Calculated properties

Compound & Theory & Remark & Result \\
\hline
I4/m Ta4N5(001) on Pm-3m MgAu(100) & r²SCAN+rVV10 & - & work of separation 1.62 J/m²; minimum atom–atom distance between film and substrate 2.39 Å; contact potential V$_{c}$ -1.89 eV \\
P-4m2 AlGaAs2(100) [zincblende (110)] on Fm-3m PbS(100) & r²SCAN+rVV10 & - & work of separation 0.51 J/m²; minimum atom–atom distance between film and substrate 2.36 Å; interfacial dipole energy 1.19 eV \\
InGaP$_{2}$ (112) [zincblende (110)]/AlInAs$_{2}$ (112) [zincblende (110)] interface, fit 2 & r²SCAN+rVV10 & - & work of separation 1.73 J/m²; d$_{min}$ across the interface 2.39 Å; dipole at the interface 0.09 eV \\
AgLaOS (001)/Lu$_{2}$O$_{3}$ (110) interface & r²SCAN+rVV10 & - & work of separation 1.36 J/m²; minimum atom–atom distance between film and substrate 2.12 Å; interfacial dipole energy 0.71 eV \\
F-43m GaAs(110) on P-4m2 Ga2AsP(100) [zincblende (110)], fit 3 & r²SCAN+rVV10 & - & work of separation 1.02 J/m²; d$_{min}$ across the interface 2.36 Å; dipole at the interface -0.09 eV \\
LaSF (001)/tetragonal BaTiO$_{3}$ (100) interface & r²SCAN+rVV10 & - & work of separation 1.05 J/m²; minimum atom–atom distance between film and substrate 2.53 Å; interfacial dipole energy -0.16 eV \\
fcc Co (111)/K$_{2}$UO$_{4}$ (001) interface & r²SCAN+rVV10 & this method failed a lab check: work of separation & work of separation 0.45 J/m² \\
Al (001) on top of Ti-terminated TiB$_{2}$ (0001) & r²SCAN+rVV10 & - & work of separation 4.26 J/m²; work of adhesion W$_{ad}$ (at most 2γ_metal) 2.39 J/m²; angle of contact 0 °; interfacial spacing d 2.17 Å \\
Ru$_{5}$Si$_{3}$ (010)/Gd$_{2}$BiO$_{2}$ (001) interface & r²SCAN+rVV10 & - & work of separation 3.04 J/m²; minimum atom–atom distance between film and substrate 3.07 Å; contact potential V$_{c}$ 0.74 eV \\
TiW (100) [bcc (100)]/LaSF (001) interface & r²SCAN+rVV10 & this method failed a lab check: work of separation & work of separation 1.64 J/m² \\
Os (0001) on top of ZnTiO$_{3}$ (0001) & r²SCAN+rVV10 & this method failed a lab check: a work of adhesion's change between two substrates & work of separation 1.23 J/m²; work of adhesion W$_{ad}$ (at most 2γ_metal) 1.23 J/m²; angle of contact 131 ° \\
P-1 HfZrO4(110) [baddeleyite (110)] on I41/amd ScPO4(110) & r²SCAN+rVV10 & - & work of separation 0.97 J/m²; minimum atom–atom distance between film and substrate 1.97 Å; interfacial dipole energy -1.35 eV \\
Au (001) on top of Y$_{2}$O$_{3}$ (110) & r²SCAN+rVV10 & this method failed a lab check: a work of adhesion's change between two substrates & work of separation 1.05 J/m²; work of adhesion W$_{ad}$ (at most 2γ_metal) 1.05 J/m²; angle of contact 104 ° \\
Sn (100) on top of B-terminated HfB$_{2}$ (0001) & r²SCAN+rVV10 & - & work of separation 2.23 J/m²; angle of contact 0 °; interfacial spacing d 2.31 Å \\
CaSnF$_{6}$ (01$\bar{1}$2)/Ba$_{2}$TiO$_{4}$ (001) interface & r²SCAN+rVV10 & - & work of separation 0.59 J/m²; minimum atom–atom distance between film and substrate 2.21 Å; interfacial dipole energy 1.76 eV \\
CuPd (110) on top of YVO$_{4}$ (100) & r²SCAN+rVV10 & this method failed a lab check: a work of adhesion's change between two substrates & work of separation 0.90 J/m²; work of adhesion W$_{ad}$ (at most 2γ_metal) 0.90 J/m²; angle of contact 123 ° \\
CuZn (110) on top of TiSi (001) & r²SCAN+rVV10 & - & work of separation 2.76 J/m²; work of adhesion W$_{ad}$ (at most 2γ_metal) 2.76 J/m²; angle of contact 45 °; interfacial spacing d 1.66 Å \\
P-4m2 AlInAs2(100) [zincblende (110)] on R-3m CsICl2(12-32) & r²SCAN+rVV10 & - & work of separation 0.35 J/m²; minimum atom–atom distance between film and substrate 2.23 Å; interfacial dipole energy 0.18 eV \\
YbSi$_{2}$ (10$\bar{1}$1)/LuMg (100) interface & r²SCAN+rVV10 & - & work of separation 2.43 J/m²; minimum atom–atom distance between film and substrate 2.73 Å; contact potential V$_{c}$ 0.84 eV \\
MoP (10$\bar{1}$0)/MgS (100) interface & r²SCAN+rVV10 & this method failed a lab check: work of separation & work of separation 0.48 J/m² \\
ZrRu (110)/BaSrTi$_{2}$O$_{6}$ (100) [perovskite (110)] interface & r²SCAN+rVV10 & this method failed a lab check: work of separation & work of separation 2.27 J/m² \\
V$_{8}$N (100)/SrMg$_{2}$N$_{2}$ (10$\bar{1}$1) interface & r²SCAN+rVV10 & this method failed a lab check: work of separation & work of separation 2.41 J/m² \\
GdTaO$_{4}$ (001)/AlAs (110) interface & r²SCAN+rVV10 & - & work of separation 1.21 J/m²; minimum atom–atom distance between film and substrate 1.81 Å; interfacial dipole energy -0.83 eV \\
BeO (11$\bar{2}$0)/rhombohedral GeTe (11$\bar{2}$0) interface & r²SCAN+rVV10 & - & work of separation 0.26 J/m²; minimum atom–atom distance between film and substrate 3.21 Å; interfacial dipole energy 0.01 eV \\
Tm (0001)/Pd$_{3}$P$_{2}$S$_{8}$ (0001) interface & r²SCAN+rVV10 & this method failed a lab check: work of separation & work of separation 1.31 J/m² \\
Ru (0001) on top of Li-terminated LiAlO$_{2}$ (101) & r²SCAN+rVV10 & this method failed a lab check: a work of adhesion's change between two substrates & work of separation 0.86 J/m²; work of adhesion W$_{ad}$ (at most 2γ_metal) 0.86 J/m²; angle of contact 137 ° \\
Mg (0001) on top of Ta-terminated TaB$_{2}$ (0001) & r²SCAN+rVV10 & - & work of separation 3.08 J/m²; work of adhesion W$_{ad}$ (at most 2γ_metal) 1.33 J/m²; angle of contact 0 °; interfacial spacing d 2.43 Å \\
Ni$_{3}$P (110)/FeSi (110) interface & r²SCAN+rVV10 & this method failed a lab check: work of separation & work of separation 2.96 J/m² \\
VIr$_{3}$ (100)/RbAu (100) interface & r²SCAN+rVV10 & this method failed a lab check: work of separation & work of separation 1.72 J/m² \\
SrCO$_{3}$ (101)/Zr$_{3}$GeO$_{8}$ (001) interface & r²SCAN+rVV10 & - & work of separation 0.91 J/m²; minimum atom–atom distance between film and substrate 2.40 Å; interfacial dipole energy -1.50 eV \\
NiSb$_{2}$ (010)/LaCu$_{2}$ (0001) interface & r²SCAN+rVV10 & - & work of separation 2.08 J/m²; minimum atom–atom distance between film and substrate 2.93 Å; contact potential V$_{c}$ 2.00 eV \\
Bi$_{2}$O$_{2}$Se (101)/SnSe$_{2}$ (0001) interface & r²SCAN+rVV10 & - & work of separation 0.31 J/m²; minimum atom–atom distance between film and substrate 3.31 Å; interfacial dipole energy -0.86 eV \\